{"formula": "SnIn3O6", "sg": "Ia-3", "case": "(111) face", "xc": "r2SCAN+rVV10", "E_vac − EF [eV]": 3.98}
{"formula": "NiSmH3", "sg": "Cmcm", "case": "(131) face", "xc": "r²SCAN", "E_vac − EF [eV]": 3.12}
{"formula": "MoNbSi4", "sg": "P4/mmm", "case": "(110) face", "xc": "r²SCAN", "E_vac − EF [eV]": 4.02}
{"formula": "Co2Fe2Ca", "sg": "I4/mmm", "case": "(103) face", "xc": "r²SCAN", "E_vac − EF [eV]": 3.72}
{"formula": "IrCa3N3", "sg": "Cmcm", "case": "(010) face", "xc": "r²SCAN", "E_vac − EF [eV]": 3.04}
{"formula": "ThSi2-type barium digermanide", "sg": "I41/amd", "case": "(213) face", "xc": "r²SCAN", "E_vac − EF [eV]": 2.79}
{"formula": "Nb2Ni", "sg": "I4/mcm", "case": "(112) surface, no spin", "xc": "r²SCAN", "E_vac − EF [eV]": 4.13}
{"formula": "D03 AlCu3", "case": "(110) face", "xc": "r²SCAN", "E_vac − EF [eV]": 4.82}
{"formula": "ScTc2SiC", "sg": "Cmcm", "case": "(132) surface", "xc": "r²SCAN", "E_vac − EF [eV]": 3.91}
{"formula": "hexagonal SnFe3", "case": "(0001) face", "xc": "r²SCAN", "E_vac − EF [eV]": 4.53}
{"formula": "Hg2Sr3H4", "sg": "I4/mmm", "case": "(103) face", "xc": "r²SCAN", "E_vac − EF [eV]": 2.95}
{"formula": "half-Heusler AuLiSb", "case": "(310) face", "xc": "r²SCAN", "E_vac − EF [eV]": 4.36}